formula  symmetry  functional  remark  bulk modulus [GPa]
monoclinic Sc2Zr2SeS5  Pm  SevenNet-0 (machine-learned potential)  -  34
tetragonal Ir4Ni5  I4/mmm  PET-OMat-S (machine-learned potential)  -  255
rhombohedral Pt3Ni4  R3m  PET-OMat-S (machine-learned potential)  -  215
orthorhombic WVO4  Pmn2_1  DFT (PBEsol)  doubtful  242
orthorhombic HfZr2PtAuNiAl3  Imm2  SevenNet-l3i5 (machine-learned potential)  -  132
MgCuInTe3  Cm  DFT (PBEsol)  -  45
orthorhombic Ba2CdSb2  Ibam  DFT (PBEsol)  -  35
rhombohedral Pt4Cu  R-3m  MEAM (force field)  -  243
triclinic MgBi2F12  P-1  rVV10  -  24
rhombohedral LaPt4Zn2Al  R-3m  PET-MAD-S 1.6 (machine-learned potential)  -  126
monoclinic PtCo2NiGe4  Pm  PET-OMat-S (machine-learned potential)  -  145
Sn2BiSbSe2S3  Cm  PET-OMAD-S+D3(BJ) (machine-learned potential)  -  47